First-principles data

- clean (110) surface of molybdenum, Mo atom (in C10H24MoN3; bonded to 3 N, and to 2 Mo of the surface) of reacted Mo(NtBu)2(NMe2)2 (split into C10H24MoN3 (on Mo) and C2H6N (on Mo)), adsorption density 0.65 nm⁻²: r²SCAN ΔSCF on r²SCAN+rVV10 geometries (remark: its lab check passed, but had no case like this; other products may be lower; less sure for a transition metal in a compound) core-level Mo 3d5/2 binding energy (from the Fermi level, calibrated to one measured line) 228.35 eV, core-level Mo 3d5/2 binding-energy shift (relative to the substrate's own line) 0.46 eV, initial-state part of the Mo 3d5/2 shift (relative to the substrate's own line) 0.53 eV, final-state (screening) part of the Mo 3d5/2 shift (relative to the substrate's own line) -0.07 eV